| Formula | System | Method | Spin multiplicity of the ground state |
|---|---|---|---|
| gaseous Ta(NtBu)(OH)2⁻ | anion of: (tert-butylimido)dihydroxotantalum | ωB97M-V//ωB97X-D3(BJ) | 1 |